Cl4HgPa [Imma] / r²SCAN+rVV10 shifted to the HSE06 gap / long-wavelength refractive index 1.85 / ion-clamped dielectric constant 3.42 / real part of the complex refractive index at 589 nm 1.91 / long-wavelength Δn 0.051 / birefringence at a wavelength of 589 nm 0.063 / E_onset (direct absorption, α = 1/μm) 2.85 eV
Cl4InTlZn [P21/m] / r²SCAN+rVV10 shifted to the HSE06 gap / long-wavelength refractive index 2.01 / ion-clamped dielectric constant 4.04 / real part of the complex refractive index at 589 nm 2.08 / long-wavelength Δn 0.067 / birefringence at a wavelength of 589 nm 0.076 / Abbe value 19
Ca7Cu17O24 [Pm] / r²SCAN shifted to the HSE06 gap / long-wavelength refractive index 2.41 / ion-clamped dielectric constant 5.79 / real part of the complex refractive index at 589 nm 2.64 / long-wavelength Δn 1.047 / birefringence at a wavelength of 589 nm 1.437 / E_onset (direct absorption, α = 1/μm) 3.12 eV
Br2FK [P4/mmm] / r²SCAN+rVV10 shifted to the HSE06 gap / long-wavelength refractive index 1.87 / ion-clamped dielectric constant 3.49 / real part of the complex refractive index at 589 nm 1.95 / long-wavelength Δn 0.816 / birefringence at a wavelength of 589 nm 0.976 / E_onset (direct absorption, α = 1/μm) 4.07 eV